Computed values

We ran rVV10 on Cu2RhI6 (space group R-3) and found that its formation energy per atom is -0.50 eV atom⁻¹. We ran r²SCAN+rVV10 on delta-FeAl3Si2 (space group Pbcn) and found that its formation energy per atom is -0.16 eV atom⁻¹. When KAuS3 (space group C2/c) is calculated with WC (remark: doubtful: it includes the strain energy of another functional's geometry), the formation energy per atom is -0.42 eV atom⁻¹. We ran r²SCAN+D3(BJ) on CdPo (space group F-43m) (remark: doubtful: it includes the strain energy of another functional's geometry) and found that its formation energy per atom is -0.30 eV atom⁻¹.